According to ωB97X-D3(BJ), gaseous GeF3(NH2)⁻ (doublet, anion of: aminotrifluorogermane) has a minimum Ge–F distance between central atom and ligand of 1.792 angstrom, a longest center-to-ligand Ge–F distance of 1.865 angstrom, a r(Ge-N) of 1.861 angstrom, a minimum F-Ge-F angle of 94 deg, a ∠(F–Ge–F)_max of 169 deg and a smallest F–Ge–N bond angle of 93 deg.
According to ωB97X-D3(BJ), gaseous GeF4(py)⁺ (doublet, in loosely held pieces, cation of: tetrafluoro(pyridine)germanium) has a distance between the closest pair of germanium and fluorine atoms of 1.684 angstrom and a r(Ge-N) of 3.659 angstrom.
At the ωB97X-D3(BJ) level, gaseous GeF4(PH3)⁻ (doublet, in loosely held pieces, anion of: tetrafluoro(phosphine)germanium) shows a distance between the closest pair of germanium and fluorine atoms of 1.772 angstrom and a r(Ge-P) of 4.134 angstrom.
According to ωB97X-D3(BJ), gaseous GeF4(PMe3)⁻ (doublet, in loosely held pieces, anion of: tetrafluoro(trimethylphosphine)germanium) has a distance between the closest pair of germanium and fluorine atoms of 1.772 angstrom and a r(Ge-P) of 5.004 angstrom.